DFT results

Sr4Cu2Al3(110) surface [C2/m, monoclinic], 11.7 Å film / HSEsol (remark: doubtful: it includes the strain energy of another functional's geometry) / surface energy: 0.76 J/m^2